The reaction Al(hfac)2* + F* → Al vacancy + AlF(hfac)2(g) at a top Al atom (originally bonded to 3 O and 3 F) on fluorinated alpha-Al2O3(0001), 15.3 F/nm² (periodic surface cell, 1.37 nm² in area) was studied in HSE06-D3(BJ)//r2SCAN+rVV10 (remark: not checked against measurements), where its desorption energy of the etch product equals 1.72 eV.